DFT (r2SCAN) predicts that potassium hexafluoroiridate(V) (space group R-3m, rhombohedral) has a theoretical E_gap of 0.34 eV.

DFT (r2SCAN) gives ordered Ge0.5Sn0.5STe (space group P3m1, trigonal) a theoretical E_gap of 0.00 eV.

DFT (r2SCAN) predicts that wurtzite SiGe (space group P63mc) (at 6 GPa) has a theoretical E_gap of 0.56 eV. In the lab, Si0.5Ge0.5 (alloy, amorphous) shows an optical gap of 1.43 eV (film, hydrogenated a-Si,Ge:H, about 50 at.% Ge, magnetron sputtered, Tauc plot).

optB86b-vdW gives ordered Mg0.5Zn0.5O (space group R-3m, rhombohedral) (sheared by +5.4% between the [0001] and [11-20] axes) a theoretical E_gap of 2.69 eV. Experiment gives Mg0.5Zn0.5O (alloy) a band gap of 4.5 eV (film).